formula, system, theory, remark, core-level C 1s binding-energy shift (relative to C bonded to 2 C and Si in gaseous SiPh(OMe)3) [eV]
amorphous SiO₂ with a surface OH density of 4.1 nm⁻², "C atom (in C8H11O2Si; bonded to 2 C and Si) of the adsorbed product of the step O-H* + SiPh(OMe)3 → O-SiPh(OMe)2* + MeOH, coverage 0.69 per nm²", PBEsol ΔSCF on r²SCAN+rVV10 geometries, "not checked against measurements; one small patch, and a learned potential made the glass; the surface is metastable, as it has a lower form; the product may have lower forms", -0.10